r²SCAN run on Ga_Si substitutional impurity at the NiSi₂(001)∥Si(001) interface, areal density 0.84 × 10¹⁴ cm⁻² (remark: the reference site may not be converged; an idealized interface; this method failed its lab check) finished: segregation energy (from the interior of Si) = -0.80 eV, segregation energy (from the interior of NiSi2) = 0.16 eV
r²SCAN run on N_Si at the SiO₂/Si(001) interface, interface model with a dimer, areal density 1.69 × 10¹⁴ cm⁻² (remark: another sort of site lies lower; a lone dopant may differ; an idealized interface; this method failed its lab check) finished: segregation energy (from the interior of Si) = -1.11 eV, potential step from the dopant (rise of SiO2's bands against Si's) = -0.05 eV
r²SCAN run on Se in place of Ge or Si at the interface of Si0.5Ge0.5 on Si(001), 1.69×10¹⁴ per cm² (remark: the alloy is an ordered stand-in) finished: segregation energy (from the interior of Si) = -0.01 eV, segregation energy (from the interior of Si0.5Ge0.5) = -0.05 eV, partition energy (inside Si0.5Ge0.5 less inside Si) = 0.04 eV
r²SCAN run on interstitial O at the NiGe(101)/Ge(111) interface, areal density 1.79 × 10¹⁴ cm⁻² (remark: another sort of site lies lower; an idealized interface; this method failed its lab check) finished: segregation energy (from the interior of Ge) = -0.79 eV, segregation energy (from the interior of NiGe) = -1.89 eV, partition energy (inside NiGe less inside Ge) = 1.10 eV
r²SCAN run on Ge in place of Si at the interface of WSi2(110) on Si(001), 0.56×10¹⁴ per cm² (remark: an idealized interface; this method failed its lab check) finished: segregation energy (from the interior of Si) = -0.11 eV, segregation energy (from the interior of WSi2) = -0.87 eV, shift of the electron barrier (doped less clean) = -0.01 eV
r²SCAN run on Al in place of Ga at the interface of InAs on GaSb(001), 0.66×10¹⁴ per cm² finished: segregation energy (from the interior of GaSb) = -0.02 eV, shift of the band offsets (InAs less GaSb) = 0.00 eV
r²SCAN run on germanium replacing silicon at the interface between NiSi(101) and Si(111), areal density 1.95 × 10¹⁴ cm⁻² (remark: an idealized interface; this method failed its lab check) finished: segregation energy (from the interior of Si) = -0.04 eV, segregation energy (from the interior of NiSi) = -0.47 eV, partition energy (inside NiSi less inside Si) = 0.43 eV, shift of the electron barrier (doped less clean) = 0.00 eV
r²SCAN run on NiSi₀.₅Ge₀.₅(010)//Si₀.₅Ge₀.₅(001) interface, Sb on Ge/Si site, areal density 1.62 × 10¹⁴ cm⁻² (remark: the reference site may not be converged; an idealized interface; this method failed its lab check) finished: segregation energy (from the interior of Si0.5Ge0.5) = -0.86 eV, segregation energy (from the interior of NiSi0.5Ge0.5) = -0.55 eV, partition energy (inside NiSi0.5Ge0.5 less inside Si0.5Ge0.5) = -0.31 eV
r²SCAN run on Mg_Ga substitutional defect at the HfN(111)/GaN(0001) heterointerface, areal density 2.85 × 10¹⁴ cm⁻² (remark: another sort of site lies lower; the reference site may not be converged; a lone dopant may differ; an idealized interface; this method failed its lab check on Si and Ge) finished: segregation energy (from the interior of GaN) = -1.29 eV
r²SCAN run on beryllium occupying germanium or silicon sites at the interface of silicon grown on (001)-oriented Si₀.₇₅Ge₀.₂₅, areal density 0.83 × 10¹⁴ cm⁻² (remark: the alloy is an ordered stand-in) finished: segregation energy (from the interior of Si0.75Ge0.25) = 0.03 eV, segregation energy (from the interior of Si) = -0.26 eV
r²SCAN run on interfacial Mg occupying the Ga site at the Ag(110)/GaAs(110) contact, areal density 2.2 × 10¹⁴ cm⁻² (remark: the reference site may not be converged; an idealized interface; this method failed its lab check on Si and Ge) finished: segregation energy (from the interior of GaAs) = -0.66 eV
r²SCAN run on In in place of Si at the interface of SiO2 on Si(001), graded model, 1.69×10¹⁴ per cm² (remark: a lone dopant may differ; an idealized interface; this method failed its lab check) finished: segregation energy (from the interior of Si) = -0.32 eV